DFT results

## isolated neutral F–Sc atom pair, lowest-lying state found, measured from the free-atom dissociation limit
scalar-relativistic PBE0 results
remark: not checked against measurements
interaction energy (0.125 Å apart): 9522.8 eV
interaction energy (0.15 Å apart): 6975.0 eV
interaction energy (0.2 Å apart): 4043.4 eV
interaction energy (0.25 Å apart): 2522.0 eV
interaction energy (0.3 Å apart): 1676.9 eV
interaction energy (0.35 Å apart): 1178.9 eV

## isolated neutral C–Rh atom pair, lowest-lying state found, measured from the free-atom dissociation limit
scalar-relativistic LDA results
remark: not checked against measurements
interaction energy (0.15 Å apart): 8888.7 eV
interaction energy (0.2 Å apart): 5240.6 eV
interaction energy (0.25 Å apart): 3312.6 eV
interaction energy (0.3 Å apart): 2168.9 eV
interaction energy (0.35 Å apart): 1469.9 eV
interaction energy (0.4 Å apart): 1031.0 eV

## isolated neutral C–Co atom pair, lowest-lying state found, measured from the free-atom dissociation limit
scalar-relativistic Hartree-Fock results
remark: not checked against measurements
interaction energy (0.1 Å apart): 11474.8 eV
interaction energy (0.125 Å apart): 7990.2 eV
interaction energy (0.15 Å apart): 5812.0 eV
interaction energy (0.2 Å apart): 3315.5 eV
interaction energy (0.25 Å apart): 2036.3 eV
interaction energy (0.3 Å apart): 1332.8 eV

## isolated neutral Cu–Hg atom pair, lowest-lying state found, measured from the free-atom dissociation limit
scalar-relativistic r²SCAN results
remark: not checked against measurements
interaction energy (1.4 Å apart): 31.08 eV
interaction energy (1.5 Å apart): 19.53 eV
interaction energy (1.6 Å apart): 12.06 eV
interaction energy (1.8 Å apart): 4.148 eV
interaction energy (2 Å apart): 0.952 eV
interaction energy (2.2 Å apart): -0.230 eV

## isolated neutral Br–Ru atom pair, lowest-lying state found, measured from the free-atom dissociation limit
scalar-relativistic LDA results
remark: not checked against measurements
interaction energy (0.7 Å apart): 725.4 eV
interaction energy (0.8 Å apart): 448.6 eV
interaction energy (0.9 Å apart): 281.5 eV
interaction energy (1 Å apart): 175.5 eV
interaction energy (1.1 Å apart): 108.4 eV
interaction energy (1.2 Å apart): 66.92 eV

## isolated neutral Sc–Pt atom pair, lowest-lying state found, measured from the free-atom dissociation limit
scalar-relativistic r²SCAN results
remark: not checked against measurements; lacks spin-orbit coupling, which matters here
interaction energy (1.6 Å apart): 1.954 eV
interaction energy (1.8 Å apart): -3.410 eV
interaction energy (2 Å apart): -5.174 eV

## isolated neutral Tc–Au atom pair, lowest-lying state found, measured from the free-atom dissociation limit
scalar-relativistic PBE0 results
remark: not checked against measurements
interaction energy (0.9 Å apart): 424.3 eV
interaction energy (1 Å apart): 258.7 eV
interaction energy (1.1 Å apart): 160.6 eV
interaction energy (1.2 Å apart): 101.2 eV
interaction energy (1.3 Å apart): 64.38 eV
interaction energy (1.4 Å apart): 41.33 eV

## isolated neutral H–Sn atom pair, lowest-lying state found, measured from the free-atom dissociation limit
scalar-relativistic LDA results
remark: not checked against measurements
interaction energy (1.2 Å apart): 1.258 eV
interaction energy (1.3 Å apart): -0.585 eV
interaction energy (1.4 Å apart): -1.751 eV